isolated Bi adatom at the B-type step (triangular microfacet) on Zn(0001); transition-state theory on PBEsol with r²SCAN+rVV10's prefactor (remark: the same calculation in r2SCAN+rVV10 missed its lab check on barriers; the adatom is metastable, as it's lower once it enters or rearranges the surface); step-edge diffusion hop rate per path along the lower side of the step at 25 °C 4.4e+06 s⁻¹; step-edge diffusion hop rate per path along the lower side of the step at 100 °C 5.6e+07 s⁻¹; step-edge diffusion hop rate per path along the lower side of the step at 250 °C 1e+09 s⁻¹; step-edge diffusion hop rate per path along the lower side of the step at 400 °C 5e+09 s⁻¹
a single Mo adatom at an A step (with a square microfacet) of Ag(111); transition-state theory on r²SCAN+rVV10 (remark: this method missed its lab check on barriers; the adatom is metastable, as it's lower once it enters or rearranges the surface); step-edge diffusion hop rate per path along the lower side of the step at 25 °C 9.3e+07 s⁻¹; step-edge diffusion hop rate per path along the lower side of the step at 100 °C 7.2e+08 s⁻¹; step-edge diffusion hop rate per path along the lower side of the step at 250 °C 7.5e+09 s⁻¹; step-edge diffusion hop rate per path along the lower side of the step at 400 °C 2.7e+10 s⁻¹
a single Mg adatom at a B step (with a triangular microfacet) of Ru(0001); transition-state theory on RPBE with PBEsol's prefactor (remark: the same calculation in r2SCAN+rVV10 missed its lab check on barriers); step-edge diffusion hop rate per path along the lower side of the step at 25 °C 1.1e+08 s⁻¹; step-edge diffusion hop rate per path along the lower side of the step at 100 °C 8.5e+08 s⁻¹; step-edge diffusion hop rate per path along the lower side of the step at 250 °C 8.7e+09 s⁻¹; step-edge diffusion hop rate per path along the lower side of the step at 400 °C 3.1e+10 s⁻¹
a single Nb adatom at an A step (with a square microfacet) of Pd(111); transition-state theory on r²SCAN+rVV10 with PBEsol's prefactor (remark: this method missed its lab check on barriers; the adatom is metastable, as it's lower once it enters or rearranges the surface; the slab's magnetism may be an artefact); step-edge diffusion hop rate per path along the lower side of the step at 25 °C 0.16 s⁻¹; step-edge diffusion hop rate per path along the lower side of the step at 100 °C 78 s⁻¹; step-edge diffusion hop rate per path along the lower side of the step at 250 °C 92000 s⁻¹; step-edge diffusion hop rate per path along the lower side of the step at 400 °C 4.7e+06 s⁻¹
Zn monomer at a close-packed step on Al(100); transition-state theory on r²SCAN+rVV10 (remark: this method missed its lab check on barriers); step-edge diffusion hop rate per path along the lower side of the step at 25 °C 460000 s⁻¹; step-edge diffusion hop rate per path along the lower side of the step at 100 °C 1.2e+07 s⁻¹; step-edge diffusion hop rate per path along the lower side of the step at 250 °C 4.7e+08 s⁻¹; step-edge diffusion hop rate per path along the lower side of the step at 400 °C 3.7e+09 s⁻¹
isolated Mo adatom at the B-type step (triangular microfacet) on Mg(0001); transition-state theory on r²SCAN+rVV10 (remark: this method missed its lab check on barriers; the adatom is metastable, as it's lower once it enters or rearranges the surface; functionals disagree on its spin; only a scale, as the barrier is under 3 kT); step-edge diffusion hop rate per path along the lower side of the step at 400 °C 8.6e+10 s⁻¹